Computed values

With WC, we obtain for the MnCo3Al4 (110) surface (P4/mmm) (slab thickness = 10.0 Å) a computed band gap of 0.00 eV.
With HSEsol, we obtain for MgZn4Se5 (I-4) a computed band gap of 2.44 eV.
Calculations on MgV2Ir3 (P4/mmm) with GGA-PBEsol yield a computed band gap of 0.00 eV.
With AM05, we obtain for the Y2PdCuAl4 (010) surface (Amm2) (slab thickness = 6.4 Å) a computed band gap of 0.00 eV.
With r²SCAN, we obtain for the triiron boride (010) surface (Pnma) (slab thickness = 13.0 Å) a computed band gap of 0.00 eV.
With LDA, we obtain for Rb2FeH4 (I4/mmm) (remark: doubtful: so small a gap may close between the k-points) a computed band gap of 0.04 eV.
Calculations on the (110) surface of CuGaOS (P21/c) (8.9 Å film) with HSEsol yield a computed band gap of 2.32 eV.
With r²SCAN, we obtain for the Cd4HgO5 (001) surface (I4/m) (slab thickness = 7.1 Å) a computed band gap of 0.00 eV.
With HSE06, we obtain for SrPd2Au4 (I4/mmm) a computed band gap of 0.00 eV.
With GGA-PBEsol, we obtain for MgHgZnCdS4 (Pm) (remark: doubtful: it relaxed to a cell whose proportions differ from the given one's by over 8%) a computed band gap of 0.87 eV.
With HISS, we obtain for the La3B4 (100) surface (Immm) (slab thickness = 7.9 Å) a computed band gap of 0.00 eV.
Calculations on the Sc2InN3 (010) surface (C2/c) (slab thickness = 14.4 Å) with GAM yield a computed band gap of 0.48 eV.
With HISS+SOC, we obtain for the NaSrAs (110) surface (F-43m) (slab thickness = 7.6 Å) a computed band gap of 1.33 eV.
With HSE06, we obtain for the Ba2MgAu (11-20) surface (R3m) (slab thickness = 19.0 Å) a computed band gap of 0.00 eV.
With r²SCAN, we obtain for the VWPd4 (110) surface (P4/mmm) (slab thickness = 5.8 Å) a computed band gap of 0.00 eV.
Calculations on ZnPbSi (F-43m) with HSE06 yield a computed band gap of 0.00 eV.